rev-vdW-DF2 predicts that a 2D slab of rhombohedral BN (1-layer) has a mean NN distance of 1.450 Å, a thickness between the outermost atoms of 0.000 Å and a length of lattice vector a of 2.512 Å.

GGA-PBE predicts that a (11-20)-oriented surface of KYS2 (space group R-3m, No. 166) (slab thickness = 10.1 Å) has a mean NN distance of 2.795 Å, a film thickness (nucleus to nucleus) of 8.557 Å and a minimum atomic pair distance r_min of 2.605 Å.

GGA-PBE gives the (001) surface of ZrTa2C3 (space group Immm) (9.6 Å film) a mean NN distance of 2.212 Å, a film thickness (nucleus to nucleus) of 8.128 Å and a minimum atomic pair distance r_min of 2.125 Å.

GGA-PBE gives a (111)-oriented surface of Ni (slab thickness = 4.1 Å) a mean NN distance of 2.442 Å, a film thickness (nucleus to nucleus) of 1.976 Å and a minimum atomic pair distance r_min of 2.442 Å.

GGA-PBEsol gives a (110)-oriented surface of rock salt InP (space group Fm-3m, No. 225) (slab thickness = 7.7 Å) a mean NN distance of 2.616 Å, a film thickness (nucleus to nucleus) of 5.889 Å and a minimum atomic pair distance r_min of 2.612 Å.

GGA-PBE gives the (110) surface of B2 CoAl (space group Pm-3m) (6.0 Å film) a mean NN distance of 2.441 Å, a film thickness (nucleus to nucleus) of 4.181 Å and a minimum atomic pair distance r_min of 2.409 Å.

GGA-PBEsol predicts that a (010) slab of CoNiSi2 (thickness ≈ 12 Å, indices referred to the ordered cell, Ir substituted for the outermost Co) has a mean NN distance of 2.268 Å, a thickness between the outermost atoms of 10.86 Å and a nearest-neighbour distance from a substitution site to the rest of the slab of 2.267 Å.

r2SCAN+D3(BJ) predicts that a 2D slab of AgBiPCl (space group R3m, No. 160) (number of layers: 2) has a mean NN distance of 2.649 Å, a thickness between the outermost atoms of 12.12 Å and a mean interlayer d-spacing of 7.512 Å.

GGA-PBE predicts that a (0001)-oriented surface of Li2AuP (space group P63/mmc, No. 194) (slab thickness = 15.6 Å) has a mean NN distance of 2.526 Å, a film thickness (nucleus to nucleus) of 14.09 Å and a minimum atomic pair distance r_min of 2.479 Å.

GGA-PBE gives a (001)-oriented surface of TiN (slab thickness = 8.5 Å) a mean NN distance of 2.047 Å, a film thickness (nucleus to nucleus) of 6.462 Å and a minimum atomic pair distance r_min of 1.974 Å.

PBE+D3(BJ) predicts that a 2D slab of NbMoS2Se2 (space group Pm, No. 6) (number of layers: 2) has a mean NN distance of 2.458 Å, a thickness between the outermost atoms of 9.405 Å and a mean interlayer d-spacing of 6.073 Å.

GGA-PBEsol predicts that a (100) slab of HfO2 (roughly 7 Å in thickness, outermost O sites occupied by S) has a mean NN distance of 2.165 Å, a thickness between the outermost atoms of 7.348 Å and a nearest-neighbour distance from a substitution site to the rest of the slab of 2.508 Å.

GGA-PBE gives the (0001) surface of trigonal Te (space group P3121) (4.0 Å film) a mean NN distance of 2.590 Å, a film thickness (nucleus to nucleus) of 1.403 Å and a minimum atomic pair distance r_min of 2.590 Å.

GGA-PBE gives a (100)-oriented surface of GaPO4 (space group I-4, No. 82) (slab thickness = 7.5 Å) a mean NN distance of 1.596 Å, a film thickness (nucleus to nucleus) of 6.872 Å and a minimum atomic pair distance r_min of 1.465 Å.

GGA-PBE gives a (100)-oriented surface of Al3As2Sb (space group I-4m2, No. 119) (slab thickness = 8.3 Å) a mean NN distance of 2.502 Å, a film thickness (nucleus to nucleus) of 6.884 Å and a minimum atomic pair distance r_min of 2.451 Å.

GGA-PBEsol gives the (11-20) surface of WC-type VN (space group P-6m2) (4.1 Å film) a mean NN distance of 1.935 Å, a film thickness (nucleus to nucleus) of 2.550 Å and a minimum atomic pair distance r_min of 1.891 Å.

DFT-LDA gives a (110)-oriented surface of sinoite (Si2N2O) (slab thickness = 18.7 Å) a mean NN distance of 1.655 Å, a film thickness (nucleus to nucleus) of 17.12 Å and a minimum atomic pair distance r_min of 1.600 Å.

DFT-LDA gives a (100)-oriented surface of MoGeSi (space group Pmn21, No. 31) (slab thickness = 6.7 Å) a mean NN distance of 2.485 Å, a film thickness (nucleus to nucleus) of 5.230 Å and a minimum atomic pair distance r_min of 2.436 Å.

PBE+D3(BJ) predicts that a 2D slab of Ti2N2ClBr (space group R3m, No. 160) (number of layers: 2) has a mean NN distance of 2.228 Å, a thickness between the outermost atoms of 15.29 Å and a mean interlayer d-spacing of 9.210 Å.

GGA-PBEsol gives a (11-20)-oriented surface of Zr2CN (space group R-3m, No. 166) (slab thickness = 8.2 Å) a mean NN distance of 2.203 Å, a film thickness (nucleus to nucleus) of 6.477 Å and a minimum atomic pair distance r_min of 2.157 Å.

r2SCAN meta-GGA gives the (100) surface of HfVSi (space group P4/nmm) (7.2 Å film) a mean NN distance of 2.556 Å, a film thickness (nucleus to nucleus) of 5.571 Å and a minimum atomic pair distance r_min of 2.498 Å.

GGA-PBEsol predicts that a (001)-oriented surface of MnP-type IrSi (space group Pnma, No. 62) (slab thickness = 12.5 Å) has a mean NN distance of 2.393 Å, a film thickness (nucleus to nucleus) of 11.35 Å and a minimum atomic pair distance r_min of 2.377 Å.

r2SCAN meta-GGA gives a (010)-oriented surface of TiRuO4 (space group Cmmm, No. 65) (slab thickness = 13.2 Å) a mean NN distance of 1.909 Å, a film thickness (nucleus to nucleus) of 12.54 Å and a minimum atomic pair distance r_min of 1.801 Å.

GGA-PBE gives a (11-20)-oriented surface of Nb4CNS2 (space group P-3m1, No. 164) (slab thickness = 5.0 Å) a mean NN distance of 2.218 Å, a film thickness (nucleus to nucleus) of 3.769 Å and a minimum atomic pair distance r_min of 2.039 Å.